Relaxed structures from a DFT study of these cases:
- rutile TiO2 with 1 P for Ti and 1 N for O in 16 formula units; lowest arrangement found, stress-free
- anatase TiO2 with 1 P for Ti and 1 N for O in 16 formula units; lowest arrangement found, stress-free
- α-PbO2-type TiO2 with 1 P for Ti and 1 N for O in 16 formula units; lowest arrangement found, stress-free

They can include metastable forms, forms that only their symmetry keeps from distorting, and reference structures, such as a clean host or a free molecule. Many lattices were held, and may come from another functional. Learned potentials proposed many of the starting structures, and made any amorphous part.

A crystal, started in the rutile structure (1 N, 31 O, 1 P and 15 Ti atoms), loosely relaxed in PBEsol with the lattice free:
48
Lattice="4.6801 4.6471 5.911 4.5954 4.5978 -5.8073 -4.6715 4.5893 -5.8728" pbc="T T T"
O 0.833 8.297 -10.14
O -1.447 7.797 -8.682
Ti 0.089 9.328 -8.703
Ti 2.34 6.901 -7.174
O 0.851 8.346 -7.205
Ti 4.552 9.351 -5.793
Ti -0.011 4.6 -5.706
O 1.384 6.006 -5.736
O 3.165 7.833 -5.734
Ti 0.13 9.368 -5.741
O 1.415 10.638 -5.732
O 3.195 12.427 -5.7
Ti 4.527 13.745 -5.718
O 0.94 3.654 -4.289
O -0.824 5.384 -4.299
Ti 2.312 6.899 -4.263
O 5.436 8.26 -4.298
O 0.894 8.351 -4.279
Ti 2.36 11.556 -4.262
O 3.66 5.496 -4.229
O 3.719 10.123 -4.242
N 6.141 6.16 -3.114
O -1.43 3.193 -2.856
Ti 0.015 4.628 -2.89
O 1.389 6.039 -2.786
O 3.195 7.84 -2.801
Ti 0.01 9.241 -2.843
O 6.021 10.632 -2.766
Ti 4.595 9.319 -2.69
O 1.448 10.678 -2.715
O -1.289 7.948 -2.641
Ti 6.949 6.99 -1.532
Ti 2.325 2.406 -1.429
O -0.939 5.507 -1.403
O 5.528 8.319 -1.372
O 0.941 3.75 -1.318
O 3.746 5.527 -1.319
Ti 2.351 6.961 -1.339
O 0.96 8.387 -1.294
O 3.732 10.154 -1.283
O 1.203 1.475 0.126
O 1.4 6.043 0.131
O 3.249 7.818 0.134
O 2.953 2.963 0.472
P 1.733 2.383 1.292
O 3.771 5.557 1.597
Ti 2.338 6.948 1.605
O 3.768 5.588 4.543

A crystal, started in the rutile structure (Ti15PNO31), relaxed in PBEsol with the lattice free:
{"group": "Cm", "cell": {"a": 13.101, "b": 11.767, "c": 9.217, "beta": 134.63}, "sites": [["N", "2a", 0.2976, 0, 0.8039], ["O", "2a", 0.2793, 0.5, 0.7923], ["O", "2a", 0.2856, 0, 0.2987], ["O", "2a", 0.2861, 0.5, 0.3062], ["O", "2a", 0.4429, 0, 0.6894], ["O", "2a", 0.4609, 0.5, 0.1709], ["O", "2a", 0.4702, 0, 0.1933], ["O", "2a", 0.4745, 0.5, 0.6918], ["O", "4b", 0.0196, 0.1431, 0.4978], ["O", "4b", 0.0307, 0.1233, 0.9945], ["O", "4b", 0.0339, 0.3753, 0.5027], ["O", "4b", 0.0395, 0.375, 0.0115], ["O", "4b", 0.2178, 0.3756, 0.9842], ["O", "4b", 0.2218, 0.3733, 0.4887], ["O", "4b", 0.2226, 0.1259, 0.9903], ["O", "4b", 0.2272, 0.111, 0.4969], ["O", "4b", 0.275, 0.2478, 0.2954], ["O", "4b", 0.2817, 0.2466, 0.7965], ["O", "4b", 0.4655, 0.2449, 0.6873], ["O", "4b", 0.4765, 0.2534, 0.1914], ["P", "2a", 0.2919, 0, 0.6283], ["Ti", "2a", 0.1301, 0, 0.9974], ["Ti", "2a", 0.1455, 0.5, 0.0246], ["Ti", "2a", 0.1457, 0.5, 0.5027], ["Ti", "4b", 0.1137, 0.2538, 0.9808], ["Ti", "4b", 0.1283, 0.2425, 0.5082], ["Ti", "4b", 0.3779, 0.1261, 0.0076], ["Ti", "4b", 0.3792, 0.1327, 0.4709], ["Ti", "4b", 0.3814, 0.3782, 0.0025], ["Ti", "4b", 0.3854, 0.3754, 0.5058]]}

A crystal, started in the rutile structure (Ti15PNO31), relaxed in r2SCAN+rVV10 with the lattice free:
{"group": "Cm", "cell": {"a": 13.077, "b": 11.803, "c": 9.194, "beta": 134.64}, "sites": [["N", "2a", 0.2965, 0, 0.802], ["O", "2a", 0.2798, 0.5, 0.7928], ["O", "2a", 0.2862, 0.5, 0.3057], ["O", "2a", 0.2863, 0, 0.2987], ["O", "2a", 0.4419, 0, 0.6892], ["O", "2a", 0.461, 0.5, 0.1723], ["O", "2a", 0.4701, 0, 0.1934], ["O", "2a", 0.4741, 0.5, 0.692], ["O", "4b", 0.0208, 0.142, 0.4994], ["O", "4b", 0.0312, 0.1233, 0.9956], ["O", "4b", 0.0344, 0.375, 0.5039], ["O", "4b", 0.0397, 0.3747, 0.0124], ["O", "4b", 0.2171, 0.3758, 0.9829], ["O", "4b", 0.2221, 0.3736, 0.4885], ["O", "4b", 0.2223, 0.126, 0.9896], ["O", "4b", 0.2266, 0.1102, 0.496], ["O", "4b", 0.2756, 0.2478, 0.2954], ["O", "4b", 0.2826, 0.2467, 0.797], ["O", "4b", 0.4651, 0.245, 0.6874], ["O", "4b", 0.4766, 0.2534, 0.1927], ["P", "2a", 0.2904, 0, 0.6267], ["Ti", "2a", 0.1299, 0, 0.9966], ["Ti", "2a", 0.1449, 0.5, 0.0237], ["Ti", "2a", 0.1453, 0.5, 0.5018], ["Ti", "4b", 0.1143, 0.2534, 0.9815], ["Ti", "4b", 0.1273, 0.2416, 0.5069], ["Ti", "4b", 0.3781, 0.1263, 0.0065], ["Ti", "4b", 0.3794, 0.1325, 0.4711], ["Ti", "4b", 0.3816, 0.3785, 0.0031], ["Ti", "4b", 0.3849, 0.3753, 0.5055]]}

A crystal, started in the rutile structure (Ti15PNO31), relaxed in LDA with the lattice free:
{"group": "Cm", "cell": {"a": 12.976, "b": 11.685, "c": 9.125, "beta": 134.66}, "sites": [["N", "2a", 0.2957, 0, 0.8026], ["O", "2a", 0.2798, 0.5, 0.7932], ["O", "2a", 0.2858, 0, 0.2988], ["O", "2a", 0.2859, 0.5, 0.3057], ["O", "2a", 0.4428, 0, 0.6896], ["O", "2a", 0.4619, 0.5, 0.1737], ["O", "2a", 0.4704, 0, 0.1944], ["O", "2a", 0.4748, 0.5, 0.6928], ["O", "4b", 0.0204, 0.1428, 0.4988], ["O", "4b", 0.0307, 0.1232, 0.9953], ["O", "4b", 0.0348, 0.3757, 0.5039], ["O", "4b", 0.0387, 0.3756, 0.0113], ["O", "4b", 0.2175, 0.3754, 0.9832], ["O", "4b", 0.2222, 0.3731, 0.4886], ["O", "4b", 0.2224, 0.1265, 0.9903], ["O", "4b", 0.2265, 0.1114, 0.4949], ["O", "4b", 0.2747, 0.2483, 0.2945], ["O", "4b", 0.2828, 0.2467, 0.7974], ["O", "4b", 0.4652, 0.2446, 0.6875], ["O", "4b", 0.4776, 0.2532, 0.1937], ["P", "2a", 0.2902, 0, 0.6265], ["Ti", "2a", 0.1301, 0, 0.9971], ["Ti", "2a", 0.144, 0.5, 0.0221], ["Ti", "2a", 0.1444, 0.5, 0.501], ["Ti", "4b", 0.1146, 0.2532, 0.9819], ["Ti", "4b", 0.1279, 0.2427, 0.5061], ["Ti", "4b", 0.3784, 0.1266, 0.0069], ["Ti", "4b", 0.3794, 0.1327, 0.4717], ["Ti", "4b", 0.3814, 0.3785, 0.0028], ["Ti", "4b", 0.3849, 0.3756, 0.5051]]}

A crystal, started in the columbite structure (1 N, 31 O, 1 P and 15 Ti atoms), loosely relaxed in PBEsol with the lattice free:
48
Lattice="4.5524 5.5763 -0.0031 4.5127 -5.5433 0.0109 -0.0084 0.0126 -9.6835" pbc="T T T"
O 3.278 -3.495 -9.289
O 3.469 -0.678 -9.275
O 7.981 -0.643 -9.323
O 3.278 2.078 -9.302
Ti 4.513 -4.62 -8.452
Ti 2.174 -1.852 -8.538
Ti 6.769 -1.788 -8.532
Ti 4.527 0.895 -8.502
O 5.563 -0.68 -7.666
O 5.756 2.073 -7.654
O 5.727 -3.472 -7.641
O 1.008 -0.696 -7.617
O 3.269 -2.163 -6.868
O 3.483 0.63 -6.865
O 3.326 3.388 -6.894
O 8.037 0.654 -6.819
Ti 4.449 -1.015 -6.068
Ti 6.75 1.813 -6.093
Ti 2.39 1.99 -6.133
Ti 4.549 4.671 -5.938
O 5.687 -2.189 -5.265
O 5.577 0.663 -5.239
O 5.784 3.416 -5.229
O 0.739 0.583 -4.785
O 7.824 -0.858 -4.58
O 3.478 -0.678 -4.46
O 3.397 -3.434 -4.374
O 3.244 2.029 -4.439
P 4.453 -4.286 -3.57
Ti 2.265 -1.844 -3.615
Ti 6.726 -1.848 -3.624
Ti 4.543 0.939 -3.631
O 5.592 -3.453 -2.862
O 5.509 -0.676 -2.815
O 5.769 2.064 -2.827
O 1.159 -0.847 -2.681
N 8.164 0.648 -2.309
O 3.311 -2.204 -1.988
O 3.459 0.609 -2.018
O 3.252 3.347 -2.044
Ti 6.877 1.711 -1.268
Ti 4.494 4.576 -1.321
Ti 4.483 -1.004 -1.214
Ti 2.266 1.742 -1.17
O 5.732 -2.164 -0.394
O 1.04 0.602 -0.386
O 5.578 0.608 -0.404
O 5.754 3.386 -0.385

A crystal, started in the columbite structure (1 N, 31 O, 1 P and 15 Ti atoms), loosely relaxed in PBEsol with the lattice free:
48
Lattice="4.6121 5.5477 -0.0068 4.4868 -5.4436 0.1184 -0.1206 0.1124 -9.8155" pbc="T T T"
O 3.468 -0.476 -9.355
O 3.284 2.236 -9.392
O 8.036 -0.471 -9.225
O 3.461 -3.211 -8.983
Ti 2.354 -1.769 -8.568
Ti 6.788 -1.645 -8.455
Ti 4.476 1.135 -8.451
Ti 4.548 -4.449 -8.376
O 1.041 -0.629 -7.674
O 5.53 -0.477 -7.694
O 5.778 2.229 -7.679
O 5.779 -3.235 -7.572
O 3.503 0.817 -6.896
O 3.33 3.547 -6.927
O 3.251 -1.928 -6.805
O 8.07 0.831 -6.756
Ti 4.515 -0.822 -6.086
Ti 2.207 1.961 -6.061
Ti 4.573 4.672 -6.133
Ti 6.777 1.979 -6.036
O 5.734 -1.915 -5.171
O 1.027 0.791 -5.229
O 5.57 0.821 -5.226
O 5.776 3.564 -5.192
O 3.454 -0.449 -4.459
O 3.322 2.252 -4.455
O 3.197 -3.226 -4.377
O 8.026 -0.413 -4.343
Ti 4.454 -4.294 -3.551
Ti 2.236 -1.581 -3.605
Ti 4.478 1.036 -3.648
Ti 6.871 -1.587 -3.535
O 0.93 -0.496 -2.79
O 5.568 -0.473 -2.803
O 5.717 -3.238 -2.681
O 5.752 2.204 -2.652
O 3.368 -1.831 -2.142
O 3.519 0.781 -2.005
O 3.32 3.561 -2.028
N 7.845 1.044 -1.754
P 6.459 1.796 -1.295
Ti 4.326 5.007 -1.3
Ti 4.548 -0.894 -1.196
Ti 2.26 1.888 -1.195
O 1.127 0.631 -0.372
O 5.648 0.754 -0.441
O 6.24 3.108 -0.446
O 5.818 -1.988 -0.251

A crystal, started in the columbite structure (1 N, 31 O, 1 P and 15 Ti atoms), relaxed in PBEsol with the lattice free:
48
Lattice="4.4922 5.4894 0.1103 4.5371 -5.5267 -0.0426 -0.0733 -0.137 -9.81" pbc="T T T"
O 3.306 1.673 -9.584
O 3.208 -3.641 -9.474
O 3.457 -0.927 -9.404
O 7.577 -1.274 -9.284
Ti 4.479 0.745 -8.653
Ti 4.637 -4.492 -8.598
Ti 2.145 -1.957 -8.61
P 6.728 -1.856 -8.141
N 5.939 -3.296 -7.95
O 0.985 -0.693 -7.816
O 5.655 -0.794 -7.726
O 5.661 1.954 -7.718
O 3.238 -2.204 -7.014
O 3.468 0.5 -6.995
O 8.021 0.602 -6.944
O 3.212 3.417 -6.904
Ti 4.418 -1.098 -6.056
Ti 2.28 1.645 -6.126
Ti 6.714 1.643 -6.105
Ti 4.559 4.535 -6.002
O 5.688 -2.251 -5.34
O 1.011 0.545 -5.319
O 5.491 0.501 -5.317
O 5.678 3.286 -5.268
O 3.249 -3.542 -4.565
O 3.283 2.003 -4.565
O 3.397 -0.785 -4.537
O 7.955 -0.781 -4.505
Ti 4.436 -4.675 -3.702
Ti 2.164 -1.95 -3.659
Ti 6.704 -1.956 -3.72
Ti 4.451 0.83 -3.629
O 5.731 -3.596 -2.987
O 5.504 -0.782 -2.927
O 0.923 -0.815 -2.831
O 5.688 1.965 -2.811
O 3.225 -2.217 -2.123
O 3.401 0.519 -2.133
O 3.22 3.275 -2.055
O 7.939 0.494 -1.965
Ti 4.532 -1.081 -1.235
Ti 2.167 1.687 -1.194
Ti 6.777 1.715 -1.143
Ti 4.376 4.378 -1.119
O 5.585 -2.378 -0.68
O 0.911 0.496 -0.384
O 5.574 0.469 -0.442
O 5.669 3.3 -0.318

A crystal, started in the columbite structure (1 N, 31 O, 1 P and 15 Ti atoms), loosely relaxed in r2SCAN+rVV10 with the lattice free:
48
Lattice="4.4871 5.4874 0.111 4.5359 -5.5279 -0.0432 -0.0732 -0.1378 -9.8228" pbc="T T T"
O 3.307 1.673 -9.599
O 3.202 -3.641 -9.487
O 3.455 -0.928 -9.418
O 7.566 -1.281 -9.285
Ti 4.471 0.741 -8.669
Ti 4.636 -4.486 -8.615
Ti 2.141 -1.958 -8.625
P 6.724 -1.853 -8.144
N 5.935 -3.288 -7.959
O 0.988 -0.691 -7.823
O 5.66 -0.796 -7.729
O 5.649 1.956 -7.725
O 3.239 -2.211 -7.026
O 3.463 0.495 -7.003
O 8.015 0.596 -6.954
O 3.206 3.417 -6.916
Ti 4.413 -1.101 -6.066
Ti 2.278 1.646 -6.136
Ti 6.709 1.639 -6.115
Ti 4.555 4.532 -6.014
O 5.682 -2.254 -5.343
O 1.014 0.541 -5.326
O 5.492 0.496 -5.319
O 5.668 3.282 -5.271
O 3.249 -3.537 -4.573
O 3.282 2.006 -4.57
O 3.394 -0.781 -4.545
O 7.948 -0.778 -4.513
Ti 4.434 -4.673 -3.71
Ti 6.701 -1.955 -3.728
Ti 2.162 -1.947 -3.664
Ti 4.447 0.828 -3.637
O 5.725 -3.594 -2.989
O 5.506 -0.783 -2.926
O 0.927 -0.81 -2.833
O 5.677 1.966 -2.812
O 3.227 -2.226 -2.129
O 3.396 0.51 -2.138
O 3.219 3.269 -2.057
O 7.93 0.485 -1.971
Ti 4.533 -1.094 -1.238
Ti 2.172 1.682 -1.201
Ti 6.771 1.704 -1.148
Ti 4.372 4.374 -1.119
O 5.577 -2.389 -0.676
O 0.915 0.492 -0.383
O 5.574 0.462 -0.438
O 5.66 3.294 -0.316

A crystal, started in the columbite structure (1 N, 31 O, 1 P and 15 Ti atoms), loosely relaxed in LDA with the lattice free:
48
Lattice="4.4615 5.4381 0.107 4.4975 -5.468 -0.04 -0.0726 -0.1315 -9.7315" pbc="T T T"
O 3.282 1.683 -9.502
O 3.177 -3.592 -9.392
O 3.428 -0.9 -9.326
O 7.529 -1.233 -9.219
Ti 4.447 0.747 -8.58
Ti 4.594 -4.453 -8.53
Ti 2.133 -1.942 -8.545
P 6.674 -1.833 -8.091
N 5.888 -3.262 -7.889
O 0.979 -0.682 -7.755
O 5.608 -0.776 -7.672
O 5.617 1.942 -7.652
O 3.213 -2.181 -6.957
O 3.443 0.497 -6.939
O 7.958 0.596 -6.887
O 3.193 3.385 -6.86
Ti 2.254 1.636 -6.078
Ti 4.384 -1.074 -6.013
Ti 6.665 1.641 -6.049
Ti 4.52 4.496 -5.963
O 5.647 -2.229 -5.307
O 1.003 0.539 -5.271
O 5.448 0.498 -5.273
O 5.639 3.254 -5.228
O 3.221 -3.5 -4.523
O 3.37 -0.766 -4.499
O 7.891 -0.763 -4.471
O 3.26 1.992 -4.529
Ti 4.401 -4.636 -3.664
Ti 6.654 -1.939 -3.69
Ti 2.148 -1.927 -3.634
Ti 4.418 0.821 -3.602
O 5.686 -3.552 -2.957
O 5.459 -0.769 -2.903
O 0.912 -0.804 -2.812
O 5.646 1.951 -2.787
O 3.204 -2.193 -2.104
O 3.376 0.511 -2.109
O 3.197 3.241 -2.042
O 7.876 0.49 -1.947
Ti 4.491 -1.058 -1.224
Ti 2.152 1.676 -1.182
Ti 6.718 1.713 -1.137
Ti 4.335 4.345 -1.104
O 5.548 -2.344 -0.654
O 0.902 0.485 -0.387
O 5.53 0.468 -0.438
O 5.63 3.266 -0.319
